Calculated properties

amorphous La2Si2O7, one H2 molecule, at one cell's lowest site, centred 2.39 Å from the nearest atom of the undisturbed glass, closest contact H to O 2.21 Å / r2SCAN+rVV10 (remark: not checked against measurements; a learned potential made the glass) / solution energy (from the free gas, negative if bound) 0.08 eV / zero-point correction to the solution energy 0.13 eV
TiC [Fm-3m], Ge on Ti's site, rich limits set by the pure elements or spontaneous vacancies, ignoring other compounds / PBEsol on r2SCAN geometries (remark: not checked against measurements) / solution energy (Ti-rich, Ge from bulk Ge) 4.81 eV / solution energy (C-rich, Ge from bulk Ge) 4.14 eV
single W interstitial in borosilicate glass containing four B per 15 Si atoms, q = +2, E_F = E_g/2 above the VBM, average of the lowest-energy sites of all cells / r2SCAN (remark: not checked against measurements; the glass is a bond-switching model) / solution energy (against bulk W) 7.43 eV / solution energy (against a free W atom) -0.49 eV
cubic TaC [No. 225], substitutional Be on the Ta site (Be_Ta) / r2SCAN (remark: not checked against measurements) / solution energy (against bulk Be and bulk Ta) 2.70 eV
Sn atom inserted into amorphous La2O3, q = +1, E_F = E_g/2 above the VBM, average of the lowest-energy sites of all cells / r2SCAN+rVV10 on r2SCAN geometries (remark: not checked against measurements; a learned potential made the glass; charge or spin leaves the guest in some cells; the glass settled further in some cells) / solution energy (against bulk Sn) 0.22 eV / solution energy (against a free Sn atom) -3.17 eV
AuAl2 [Fm-3m], Mo on Au's site / RPBE on r2SCAN geometries (remark: not checked against measurements) / solution energy (against bulk Mo and bulk Au) 2.74 eV
interstitial Sn solute atom in hydrogenated amorphous silicon carbonitride SiCN:H (21% H), defect charge 0, energetically preferred site of each cell, arithmetic mean over cells / r2SCAN (remark: not checked against measurements; the glass is a bond-switching model; the guest binds to a flaw of the glass in some cells; the glass settled further in some cells) / solution energy (against bulk Sn) 0.81 eV / solution energy (against a free Sn atom) -2.32 eV
Ti atom inserted into amorphous Si4O5N2, q = +3, E_F = E_g/2 above the VBM, average of the lowest-energy sites of all cells / PBEsol on r2SCAN geometries (remark: not checked against measurements; a learned potential made the glass) / solution energy (against bulk Ti) 3.91 eV / solution energy (against a free Ti atom) -1.92 eV
an extra Ir atom in amorphous SiOₓ with x = 1.5, charge -1, Fermi level at mid-gap, mean over cells' lowest sites / r2SCAN+rVV10 on r2SCAN geometries (remark: not checked against measurements; the glass is a bond-switching model) / solution energy (against bulk Ir) 1.23 eV / solution energy (against a free Ir atom) -6.35 eV
hexagonal WC [No. 187], substitutional Os on the C site (Os_C) / PBEsol on r2SCAN geometries (remark: not checked against measurements) / solution energy (against bulk Os and diamond) 8.75 eV
hexagonal Pd2Si [No. 189], substitutional K on the Si site (K_Si), lowest-energy inequivalent site, rich limits bounded by the elemental phases or spontaneous vacancy formation, competing compounds not considered / r2SCAN (remark: not checked against measurements) / solution energy (Pd-rich, K from bulk K) 1.27 eV / solution energy (Si-rich, K from bulk K) 3.35 eV
Sn atom inserted into amorphous Ta39Al14N47, optimized from starting points in the largest free-volume pockets, avg. over sites / r2SCAN (remark: not checked against measurements; a learned potential made the glass) / solution energy (against bulk Sn) 2.64 eV
Co atom inserted into amorphous Nb2O5, q = +1, E_F = E_g/2 above the VBM, average of the lowest-energy sites of all cells / HSE06 on r2SCAN geometries (remark: not checked against measurements; a learned potential made the glass; charge or spin leaves the guest in some cells; an electronic state is unsure) / solution energy (against a free Co atom) -4.39 eV
CoSi [P213], Br trapped at a vacancy of Si, Br next to 7 Co and 6 Si, including the vacancy's formation, Br taken from HBr with release of H2, removed Si referred to the pure element / PBEsol on rescaled r2SCAN geometries (remark: not checked against measurements) / solution energy (without zero-point energy) 5.52 eV / solution energy (with zero-point energy from r2SCAN) 5.52 eV
tetragonal TiTaN2 [No. 141], Mg interstitial defect (Mg_i), ordered alloy / r2SCAN (remark: not checked against measurements; a lower, disordered structure isn't counted; it pushes an atom of Ti off its site) / solution energy (against bulk Mg) 7.41 eV
hexagonal TaSi2 [No. 180], one C atom captured by the Si monovacancy, relative to the vacancy-free host, C adjacent to 5 Si and 5 Ta, CH4 as C source and H2 as by-product, pure Si as reservoir for the removed Si / r2SCAN+rVV10 on rescaled r2SCAN geometries (remark: not checked against measurements) / solution energy (without zero-point energy) 4.67 eV / solution energy (with zero-point energy from r2SCAN) 4.04 eV